Calculated properties

HSEsol predicts that ZrHfTi2O8 (P-1, no. 2) has a calculated band-gap energy of 3.60 eV.